First-principles data

Q: What does DFT-PBEsol give for SnPb2Mg3Se6 [C2/m] (remark: doubtful: it includes the strain energy of another functional's geometry)?
A: The energy of mixing from PbMgSe2 and SnMgSe2 in the R-3m structure is 0.640 meV/atom.

Q: What does DFT (LDA) give for the (10-10) surface of Ag2F [P-3m1] (12.5 Å film)?
A: The work function is 5.3 eV.

Task: estimate the DFT (LDA) result for AlGaPAs [R3m].
Answer: volume 21 Å³ per atom

Task: estimate the AM05 result for the (010) surface of BaAg2SnSe4 [I222] (7.4 Å film).
Answer: electron affinity 3.7 eV